Computed values

## Si substitutional at the W site of freestanding single-layer 2H-WSe$_2$
dielectric-dependent range-separated hybrid r2SCAN results
preferred charge state when the Fermi level lies at the middle of the band gap: 0.00 e
largest stable q (signed): 1 e
q$_{min}$ (stable charge states): -2 e

## Se_Sn in free-standing monolayer 1T-SnSe$_2$
dielectric-dependent range-separated hybrid r2SCAN results
remark: a charge is only barely stable
preferred charge state when the Fermi level lies at the middle of the band gap: 0.00 e
largest stable q (signed): 2 e
q$_{min}$ (stable charge states): 0.00 e

## Cl on Se's site in free-standing monolayer 1T-HfSe2
r2SCAN+rVV10 results
preferred charge state when the Fermi level lies at the middle of the band gap: 1 e

## F_S in free-standing monolayer 1T-HfS$_2$
dielectric-dependent range-separated hybrid r2SCAN results
preferred charge state when the Fermi level lies at the middle of the band gap: 1 e
largest stable q (signed): 1 e
q$_{min}$ (stable charge states): 0.00 e